Computed values

W4Ni2C in Fd-3m was studied in r²SCAN, where its net transport spin polarization along the majority-spin direction equals 0.00 %, its minimum plasma frequency over all directions equals 3.58 eV, its plasma frequency maximized over polarization directions equals 3.58 eV, its resistivity–mean free path product equals 14.3 10⁻¹⁶ Ω m², its resistivity–mean free path product along the most favorable axis equals 14.3 10⁻¹⁶ Ω m² and its worst-axis ρλ product equals 14.3 10⁻¹⁶ Ω m².

Within r2SCAN+rVV10, Na2Al2(PO4)2(SO4) in #9 is found to have a formation energy of -2.54 eV/atom.

BaZrTeO6 in #163 was studied in r2SCAN with the gap of HSE06, with independent particles, where its max. principal RI (λ = 633 nm) equals 1.87.

Within r2SCAN+U+rVV10, hexagonal Li2O2 in #194 is found to have a largest eigenvalue of κ_lat (r2SCAN+U, phonon BTE, T = 300 K) of 8.40 W/(m K).